First-principles data

Formula; Space group; System; Theory; Remark; Bond angle θ(Cd-H-Cd) [deg]
zinc-blende CdTe; F-43m; vacancy of Te next to interstitial H, charge -1, C2v symmetry, atom: the defect's H, with 2 Cd as neighbours; r2SCAN; the cell may be too small; 160